Simulation summary

LDA on r2SCAN+rVV10 geometries run on substrate-free Hf0.5Zr0.5O2 film 6 cation layers thick, cut parallel to the (110) plane of the tetragonal P42/nmc crystal, orientation referred to a 3.6 Å × 3.6 Å × 5.2 Å cell, cation planes alternately Hf and Zr, 1 surface O replaced 1:1 with NH per 26 Å² on each face (remark: not checked against measurements) finished: E(parent bulk) − E(monoclinic P21/c bulk) = 84.7 meV per cation
PBEsol on r2SCAN+rVV10 geometries run on a free-standing (011) film of 10 cation layers cut from polar orthorhombic (Pca21) HfO2, polar axis c, bare (remark: not checked against measurements) finished: E(parent bulk) − E(monoclinic P21/c bulk) = 60.0 meV per cation
LDA on r2SCAN+rVV10 geometries run on unsupported (101) nanosheet comprising 8 cationic layers of orthorhombic Pca21-ZrO2, [001] polar axis, added O coverage of 3 per 37 Å² on each face, bound as peroxide (remark: not checked against measurements) finished: E(parent bulk) − E(monoclinic P21/c bulk) = 40.1 meV per cation, vacuum level on the side the polarization points toward minus that on the opposite side = -1.82 eV